DFT results

single Hf adatom at a type-A step edge (square microfacet) of Ag(111) / transition-state theory on RPBE with r²SCAN+rVV10's prefactor (remark: the same calculation in r2SCAN+rVV10 missed its lab check on barriers; the adatom is metastable, as it's lower once it enters or rearranges the surface; the prefactor is assumed, and may be tenfold off; only a scale, as the barrier is under 3 kT) / rate per path of descending the step by exchange (400 °C) 1.2e+11 s⁻¹